{"compound": "rhombohedral BiSbSeTe2", "space_group": "R3m", "system": "free-standing 2D crystal, N = 2 layers", "method": "PBE+D3(BJ)", "remark": "doubtful", "VBM depth below vacuum [eV]": 4.83}
{"compound": "rhombohedral CaGa2Sb2", "space_group": "R-3m", "system": "(11-20) facet, 8.7 Å thick layer", "method": "DFT-PBE", "VBM depth below vacuum [eV]": 3.92}
{"compound": "alpha-stannous oxide", "system": "free-standing 2D crystal, thickness 1 layer", "method": "PBE+D3", "VBM depth below vacuum [eV]": 5.22, "experiment": "SnO (P4/nmm): ionisation energy 4.65 eV (film, p-type, measured in air, photoelectron spectroscopy in air)"}
{"compound": "In2AlP2As", "space_group": "P3m1", "system": "(11-20) surface, 8.2 Å film", "method": "DFT-PBEsol", "VBM depth below vacuum [eV]": 5.29}
{"compound": "B1 cesium iodide", "system": "(001) facet, 15.3 Å thick layer", "method": "DFT (r2SCAN)", "VBM depth below vacuum [eV]": 5.71, "experiment": "CsI (Pm-3m): ionisation energy 6.4 eV (photoemission threshold)"}
{"compound": "beta-Ga2O3", "space_group": "C2/m", "system": "(100) surface, 17.9 Å film", "method": "DFT-PBE", "VBM depth below vacuum [eV]": 7.02}
{"compound": "hexagonal NaSnP", "space_group": "P6_3mc", "system": "(11-20) facet, 5.9 Å thick layer", "method": "PBE0@PBE", "VBM depth below vacuum [eV]": 4.84}
{"compound": "R8 Ge", "space_group": "R-3", "system": "(11-20) surface, 12.3 Å film, hydrogen-capped", "method": "DFT-PBEsol", "VBM depth below vacuum [eV]": 4.26}
{"compound": "α-MgCl2", "space_group": "R-3m", "system": "sheet, 2 layers", "method": "HSE06@PBE", "VBM depth below vacuum [eV]": 9.17}
{"compound": "arsenic(III) selenide", "system": "free-standing 2D crystal", "method": "PBE+D3(BJ)", "VBM depth below vacuum [eV]": 5.17}
{"compound": "orthorhombic lead difluoride", "system": "(010) facet, 5.8 Å thick layer", "method": "DFT-PBEsol", "VBM depth below vacuum [eV]": 6.15}
{"compound": "MgCd2C3N6", "space_group": "C2/m", "system": "(010) surface, 10.3 Å film", "method": "DFT-PBEsol", "VBM depth below vacuum [eV]": 5.05}